## tetragonal Co8Mo (space group No. 139)
BEEF-vdW results
remark: doubtful: it includes the strain energy of another functional's geometry
E_form: 0.1 eV per atom

## orthorhombic Al2AsB2In4Sb7 (space group No. 44)
MACE-MPA-0 (machine-learned potential) results
longitudinal wave velocity of the polycrystalline aggregate: 3.641 km s⁻¹
shear sound speed (polycrystalline): 1.746 km s⁻¹
elastic-constant Debye temperature TD: 190.3 K

## orthorhombic ordered Rb0.5Li0.5HCl2 (space group No. 23)
PBEsol+D3 results
directional harmonic mean hole mass ⟨1/mh*⟩⁻¹: 1.642 m₀
polycrystalline shear modulus in the Voigt-Reuss-Hill approximation: 6.80 GPa
modulus of elasticity (Hill average): 18.01 GPa
νH: 0.323
longitudinal wave velocity of the polycrystalline aggregate: 3.397 km s⁻¹
shear sound speed (polycrystalline): 1.737 km s⁻¹

## beta-O7Si2Y2, Hf-for-Y substitution (HfY), 1 out of 6
r2SCAN results
net μ_spin per cell: 1 μB